Within DFT (r2SCAN), an O atom (bonded to 2 Ga and 2 Zn; 2.63 Å from the defect) at an O vacancy (charge +2; the missing O was bonded to 1 In, 1 Ga and 2 Zn; nearest metals Zn at 1.9 Å, Ga at 2.4 Å, Zn at 2.5 Å, In at 2.6 Å and Ga at 3.4 Å) in amorphous InGaZnO4 (remark: not checked against measurements; a learned potential made the glass; includes a lasting rearrangement of the glass; without the cell's charged background, about 0.2 eV higher per unit of positive charge; with the core hole its sign may differ) is found to have an initial-state O 1s core-level binding energy shift relative to the O average in the defect-free film of 0.43 eV and an initial-state contribution to the O 1s binding energy shift, referenced to the same atom with no defect present of 0.42 eV.